Simulation summary

| crystal | space group | case | functional | calculated band gap [eV] |
|---|---|---|---|---|
| tetragonal La3ZnIn2(110) surface | P4/mmm | thickness t = 10.6 Å | r2SCAN | 0.00 |